Simulation summary

crystal & symmetry & system & functional & remark & E_seg per Te atom (bulk → relaxed cleavage surface, negative values weaken cohesion) [eV] & relaxed (W_sep − W_sep,pure)/W_sep,pure [%] \\
\hline
aluminium (Al) & Fm-3m, #225 & decohesion at a (111) layer of tellurium atoms substituting for aluminum, 3.63 Te atoms/nm² (1 per 4 primitive surface cells), charge-neutral supercell, cleaved between atomic layers 2.30 Å apart & r2SCAN & this method missed its lab check; the guests' form in the crystal is probably only metastable & -2.62 & -80.5 \\